First-principles data

- tetragonal Ta4Mn5Al (No. 123), V_{Ta}^× (8-fold site), 40-atom supercell: SOGGA density of states within about 0.4 eV of the Fermi energy 0.834 states/eV per atom, spin polarization around the Fermi energy -41.72 %
- NiGaO3, thin film exposing the (001) face, approximately 9 Å in thickness, {0001}-oriented in the parent hexagonal frame, aluminum in place of the outermost gallium: SCAN+rVV10 ionisation energy 6.55 eV
- orthorhombic BaGa4O7 (No. 31), Ge_{Ga} (site 1 of 2), dopant: Ge, 12.5%: DFT-HSE06 computed largest Eg near the Fermi energy 3.820 eV, computed energy gap between occupied and unoccupied states 0.000 eV
- hexagonal ZrRhAs (No. 189), (10-10)-oriented surface, thickness t = 11.5 Å: HSEsol (remark: doubtful: it includes the strain energy of another functional's geometry) specific surface energy 2.32 J m⁻²
- tetragonal Ta4NiP (No. 124), (1 0 1)-oriented surface, thickness t = 3.8 Å: r2SCAN+rVV10 specific surface energy 2.77 J m⁻²
- cubic CaRhP (No. 198): DFT-PBEsol (remark: without LO-TO splitting) highest optical phonon frequency at Γ 415 1/cm
- Sc5NiAg4, thin film exposing the (110) face, thickness t ≈ 9 Å (ordered-cell indices), Cd substitution at the outermost Ag sites: DFT-HSE06 workfunction 3.92 eV
- LaIrAl2 (R3m): DFT-PBEsol density of states within about 0.2 eV of the Fermi energy 0.707 states/eV per atom, mean magnitude of the group velocity on the Fermi surface 3.646 10⁵ m/s, Hill-averaged shear modulus GH 38.02 GPa, Young's modulus E in the Hill approximation 100.2 GPa, C11 183.4 GPa, C12 86.99 GPa
- tetragonal Ti2Ni9Sb (No. 123): PBEsol+DMFT largest screened d-shell local moment in the paramagnetic phase 0.078 μB, largest equal-time local magnetic moment of any d shell 1.605 μB
- tetragonal Ca5AuZn4 (No. 123): vdW-DF-C09 B0 44 GPa
- trigonal Ni2H (No. 164), V_{Ni}^×, 27-atom supercell, Ni-rich conditions: DFT (LDA) (remark: doubtful: it includes the strain energy of another functional's geometry) energy of formation 1.38 eV
- monoclinic Ca2Pd2Bi (No. 15): MACE-MPA-0 (machine-learned potential) mean atomic volume 24.0 Å^3/atom
- triclinic Cs2Rb2K4Pd3PtTe8 (No. 1): DFT-r2SCAN E_form -0.95 eV per atom
- Zr8Sn, thin film exposing the (110) face, ~14 Å thick ({100} of the parent cubic lattice), outermost Zr replaced by Sc: HSEsol computed E_gap 0.00 eV
- monoclinic Ta5Pt (No. 12): DFT-HSE06 density of states within about 0.2 eV of the Fermi energy 0.495 states/eV per atom
- tetragonal MgAg2SnSe4 (No. 121), As_{Se}, dopant: As, 12.5%: DFT-r2SCAN a 5.887 Å, c-axis lattice parameter 12.58 Å, average of the 4 shortest interatomic distances from the doping site 2.558 Å, lattice volume change on a per-atom basis -0.692 %